{"formula": "MoNiSi", "sg": "F-43m", "xc": "DFT-PBE", "remark": "doubtful: it includes the strain energy of another functional's geometry", "formation energy [eV per atom]": 0.08}
{"formula": "InTlBi2", "sg": "P3m1", "xc": "SevenNet-l3i5 (machine-learned potential)", "remark": "without LO-TO splitting", "highest zone-center phonon [cm⁻¹]": 122}